Computed values

At the HSE06-D3(BJ)//r²SCAN+rVV10 level, the reaction O-Mn(C5H5)* + H2O → O-Mn(OH)* + CpH (co-reactant's ligand exchange; following O-H* + MnCp2 → O-Mn(C5H5)* + CpH; the grafted Mn is bonded to one O and one OH of the surface) on α-cristobalite SiO2(101) with 4.9 single silanols per nm² (1.63 nm² cell) (remark: not checked against measurements; the reference surface isn't in its lowest form; the reference surface relaxed to a lower form) shows an adsorption energy before reaction (negative if bound) of -0.77 eV, a reaction energy (from the separated reactants to the separated products) of 0.20 eV, a reaction energy (from the separated reactants to the adsorbed products, before desorption) of -0.51 eV and a desorption energy of the gaseous product of 0.71 eV. At the RPBE//r²SCAN+rVV10 level, the reaction H2O → OH* + H* (dissociative adsorption) on Al(111) surface, no adsorbates or surface termination groups (cell cross-section 1.10 nm² parallel to the surface) (remark: not checked against measurements) shows an adsorption energy before reaction (negative if bound) of -0.06 eV, a reaction energy (from the separated reactants to the product) of -0.15 eV and a reaction energy (from the separated reactants to the product, at the best site found) of -0.33 eV. At the RPBE//r²SCAN+rVV10 level, the reaction SiMe3(NMe2) → SiMe3* + NMe2* (dissociative adsorption) on Co(0001) surface, no adsorbates or surface termination groups (cell cross-section 0.84 nm² parallel to the surface) (remark: not checked against measurements) shows an adsorption energy before reaction (negative if bound) of 0.66 eV and a reaction energy (from the separated reactants to the product) of 1.00 eV. According to HSE06-D3(BJ)//r²SCAN+rVV10 with a CCSD(T) cluster correction, the etch step (*N)2Si(OH)2 + H2O(g) → (*N)Si(OH)3 + *NH (H2O breaking the Si-N back bond; once the site has reacted with 1 H2O; the site also has a dative bond to *NH2) on (0001) surface of β-Si3N4 terminated by OH (6.0 nm⁻²) and NH (6.0 nm⁻²) (computational cell spanning 1.50 nm² in the surface plane) (remark: not checked against measurements; the surface is metastable, as it has a lower form) has an adsorption energy before reaction (negative if bound) of -0.69 eV. At the HSE06-D3(BJ)//r²SCAN+rVV10 level, the etch step (*Si)2(*SiI)SiI + H2O(g) → (*Si)2SiI(OH) + *SiHI (H2O breaking the Si-Si dimer bond) on (2×1) Si(100) with one iodine atom chemisorbed on each atom of the surface dimers (computational cell spanning 1.18 nm² in the surface plane) (remark: not checked against measurements; includes the strain of a crowded layer) shows an adsorption energy before reaction (negative if bound) of -0.19 eV and a reaction energy (from the separated reactants to the product) of 0.71 eV. At the rev-vdW-DF2//r²SCAN+rVV10 level, the etch step CF4(g) → CF3 (on 1 Al and 1 O) + F (on 1 Al) (CF4 breaking its C-F bond) on bare a-Al2O3 (computational cell spanning 1.11 nm² in the surface plane) (remark: not checked against measurements; one patch of a glass that a learned potential made) shows an adsorption energy before reaction (negative if bound) of -0.22 eV and a reaction energy (from the separated reactants to the product) of -2.29 eV. According to rev-vdW-DF2//r²SCAN+rVV10, the reaction Ga(CH3)3(g) → Ga(CH3)2* + CH3* (dissociative adsorption) at the two atoms of one dimer (bare As and bare As) on clean InAs(001)(2×4)-β2 (topmost dimer, cell area 2.96 nm²) (remark: not checked against measurements) has an adsorption energy before reaction (negative if bound) of -0.57 eV and a reaction energy (from the separated reactants to the product) of -1.06 eV. At the r²SCAN+rVV10 level, the ligand transfer F* + BBr3 → Br* + BFBr2, which hands Br to a top Al atom (originally bonded to 4 F and 2 O) on amorphous-state AlOF (simulation cell with a 1.39 nm² cross-section parallel to the surface) (remark: not checked against measurements; one site of one small amorphous model; the starting site has a lower form) shows an adsorption energy before reaction (negative if bound) of -0.66 eV, a reaction energy (from the separated reactants to the separated products) of -0.33 eV and a reaction energy (from the separated reactants to the adsorbed products, before desorption) of -0.02 eV. According to r²SCAN+rVV10, the reaction SiHCl3(g) → SiCl3* + H* (dissociative adsorption; SiCl3 goes to the Sn atom and H to the Ge atom) at the two atoms of one dimer (bare Ge and bare Sn) on H-terminated Ge(001)-(2×1) except at the reaction site (cell cross-section 2.56 nm² parallel to the surface) (remark: not checked against measurements) has an adsorption energy before reaction (negative if bound) of -0.44 eV and a reaction energy (from the separated reactants to the product) of -1.54 eV. According to rev-vdW-DF2//r²SCAN+rVV10, the etch step (*Ge)2GeCl2 + HF(g) → (*Ge)GeCl2F + *GeH (HF breaking the Ge-Ge back bond; once the site has reacted with 1 Cl2) on (2×1) Ge(100) with one chlorine atom chemisorbed on each atom of the surface dimers (computational cell spanning 1.28 nm² in the surface plane) (remark: not checked against measurements; includes the strain of a crowded layer) has an adsorption energy before reaction (negative if bound) of -0.29 eV and a reaction energy (from the separated reactants to the product) of -0.51 eV. At the rev-vdW-DF2//r²SCAN+rVV10 level, the reaction H2O → OH* + H* (dissociative adsorption) on bare RuO2(110) (1.18 nm² cell) (remark: not checked against measurements; its electronic state is in doubt; r2SCAN+rVV10's magnetism here may be an artefact) shows an adsorption energy before reaction (negative if bound) of -1.27 eV and a reaction energy (from the separated reactants to the product) of -1.30 eV. At the HSE06-D3(BJ)//r²SCAN+rVV10 level, the reaction SiH3(g) + H* → SiH4(g) (abstraction by a radical) at a surface Si atom on H/3C-SiC(001)-2×1 (cell cross-section 1.52 nm² parallel to the surface) (remark: not checked against measurements) shows an adsorption energy before reaction (negative if bound) of -0.40 eV, a reaction energy (from the separated reactants to the separated products) of -0.21 eV, a reaction energy (from the separated reactants to the adsorbed products, before desorption) of -0.41 eV and a desorption energy of the gaseous product of 0.20 eV. According to rev-vdW-DF2//r²SCAN+rVV10, the reaction SiH2Cl2 → SiH2Cl* + Cl* (dissociative adsorption) on Cu(110) surface, no adsorbates or surface termination groups (cell cross-section 1.08 nm² parallel to the surface) (remark: not checked against measurements) has an adsorption energy before reaction (negative if bound) of -0.76 eV and a reaction energy (from the separated reactants to the product, at the best site found) of -1.49 eV. According to HSE06-D3(BJ)//r²SCAN+rVV10, the reaction OH* + MeOH → OMe* + H2O (surface group's replacement) on hydroxylated bixbyite In2O3(111) with 3.4 bridging OH/nm² (cell cross-section 1.78 nm² parallel to the surface) (remark: not checked against measurements) has an adsorption energy before reaction (negative if bound) of -1.15 eV, a reaction energy (from the separated reactants to the separated products) of -0.07 eV, a reaction energy (from the separated reactants to the adsorbed products, before desorption) of -0.84 eV and a desorption energy of the gaseous product of 0.77 eV. According to HSE06-D3(BJ)//r²SCAN+rVV10, the reaction SiH(NMe2)3 → SiH(NMe2)2* + NMe2* (dissociative adsorption) on bare a-InGaZnO4 (calculated in a cell of 1.16 square nanometers) (remark: not checked against measurements; includes a rearrangement of the surface; one patch of a glass that a learned potential made) has an adsorption energy before reaction (negative if bound) of -2.81 eV. At the HSE06-D3(BJ)//r²SCAN+rVV10 level, the reaction OH* + EtOH → OEt* + H2O (surface group's replacement) on hydroxylated monoclinic HfO2(-111) surface bearing 2.3 terminal OH and 2.3 bridging OH per nm² (calculated in a cell of 1.31 square nanometers) (remark: not checked against measurements) shows an adsorption energy before reaction (negative if bound) of -1.44 eV, a reaction energy (from the separated reactants to the separated products) of -0.04 eV, a reaction energy (from the separated reactants to the separated products, at the best site found) of -0.21 eV, a reaction energy (from the separated reactants to the adsorbed products, before desorption) of -1.08 eV and a desorption energy of the gaseous product of 1.04 eV. According to HSE06-D3(BJ)//r²SCAN+rVV10, the ligand transfer F* + SiCl3(CH3) → Cl* + SiFCl2(CH3), which hands Cl to the added Zr atom (originally bonded to 6 F) on β-ZrF4(100) bearing one additional ZrF4 unit (simulation cell with a 1.54 nm² cross-section parallel to the surface) (remark: not checked against measurements) has an adsorption energy before reaction (negative if bound) of -0.61 eV, a reaction energy (from the separated reactants to the separated products) of -0.06 eV, a reaction energy (from the separated reactants to the adsorbed products, before desorption) of -0.81 eV, a desorption energy of the gaseous product of 0.74 eV and a reaction energy (from the separated reactants to the separated products, in the surface's lowest form found) of -0.22 eV. According to HSE06-D3(BJ)//r²SCAN+rVV10, the ligand transfer F* + Zn(C2H5)2 → C2H5* + ZnF(C2H5), which hands C2H5 to a top Hf atom (originally bonded to 6 F) on (100) facet of HfF4 (simulation cell with a 1.52 nm² cross-section parallel to the surface) (remark: not checked against measurements) has an adsorption energy before reaction (negative if bound) of -0.79 eV, a reaction energy (from the separated reactants to the separated products) of 0.87 eV, a reaction energy (from the separated reactants to the adsorbed products, before desorption) of -1.03 eV and a desorption energy of the gaseous product of 1.89 eV. According to rev-vdW-DF2//r²SCAN+rVV10, the reaction N-AlEt2* + NH2 → N-AlEt(CH2CH2)* + NH3 (hydrogen abstraction by a radical; following N-H* + AlEt3 → N-AlEt2* + C2H6; the grafted Al is bonded to one N and one NH2 of the surface) on NH2/H-terminated AlN(10-10) (one NH2 per surface Al, one H per surface N) (calculated in a cell of 0.93 square nanometers) (remark: not checked against measurements; no other adsorption site was searched) has an adsorption energy before reaction (negative if bound) of -0.42 eV. At the HSE06-D3(BJ)//r²SCAN+rVV10 level, the ligand transfer F* + AlCl(CH3)2 → Cl* + AlF(CH3)2, which hands Cl to a top Sc atom (originally bonded to 5 F; already with 2 Cl in place of as many F) on ScF3(100) at its fivefold site (1.62 nm² cell) (remark: not checked against measurements) shows an adsorption energy before reaction (negative if bound) of -2.28 eV. At the RPBE//r²SCAN+rVV10 level, the ligand transfer F* + AlCl(CH3)2 → CH3* + AlFCl(CH3), which hands CH3 to a top In atom (originally bonded to 6 F; already with 2 CH3 in place of as many F) on (01-12) facet of InF3 (simulation cell with a 1.17 nm² cross-section parallel to the surface) (remark: not checked against measurements) shows an adsorption energy before reaction (negative if bound) of -1.40 eV. At the rev-vdW-DF2//r²SCAN+rVV10 level, the reaction AlCl3(g) + NH2* → NH(AlCl2)* + HCl(g) (exchange with a surface group; the two bonds swap partners) at a surface In atom on otherwise H-covered InN(0001) (H on three top atoms in four, a neighbouring In bears H, 1.30 nm² cell) (remark: not checked against measurements; the surface rearranged as it relaxed) shows an adsorption energy before reaction (negative if bound) of -2.28 eV. According to HSE06-D3(BJ)//r²SCAN+rVV10, the etch step Cl(g) → Cl (on the site's own Si), with the surface's Ge-Si parted (the first reaction of Cl• near the Si-Si back bond of (*Ge)(*Si)SiCl2; once the site has reacted with 1 Cl2) on (100)-(2×1) Si0.5Ge0.5 with one Cl on each dimer atom (simulation cell with a 1.22 nm² cross-section parallel to the surface) (remark: not checked against measurements; includes the strain of a crowded layer; one random arrangement of the alloy; without the halogen atom's spin-orbit coupling) has an adsorption energy before reaction (negative if bound) of -0.28 eV and a reaction energy (from the separated reactants to the product) of -2.34 eV. At the HSE06-D3(BJ)//r²SCAN+rVV10 level, the reaction H2S(g) → SH* + H* (dissociative adsorption; SH goes to the Al atom and H to the Sb atom) at two bonded surface atoms (bare Al and bare Sb) on clean AlSb(110) (1.61 nm² cell) (remark: not checked against measurements) shows an adsorption energy before reaction (negative if bound) of -1.10 eV and a reaction energy (from the separated reactants to the product) of -0.87 eV.